First-principles data

interfacial diffusion of Al at the Rh(111)/α-quartz SiO2(0001) coincidence interface with O termination, matched at 13:4 surface cells, rotated by 13.9°, SiO2 strained by -1.5% and -1.5% by DFT-PBEsol (remark: the same calculation in r2SCAN missed its lab check; an idealized interface; metastable, as the host can rebuild around the defect) → Em(Al_i) along [-101], interstitial or interstitialcy 1.43 eV, Em(Al_i) along [1-21], interstitial or interstitialcy 1.43 eV
interfacial diffusion of Al at the Mo(110)/TiN(111) coincidence interface with Ti-terminated TiN, matched at 14:13 surface cells, rotated by 0.8°, TiN strained by 0.2% and -2.7% by DFT-r2SCAN (remark: this method missed its lab check; an idealized interface; may depend on the cell's width) → Em(Al_i) along [-111], interstitial or interstitialcy 1.10 eV, Em(Al_i) along [1-12], interstitial or interstitialcy 1.10 eV